Pd3Co in P4/mmm by PBEsol -> magnetic moment 0.72 μB per atom; vs experiment: Pd3Co (phase not stated): saturation moment per atom 0.85 μB (extrapolated to 0 K and infinite field, magnetic induction)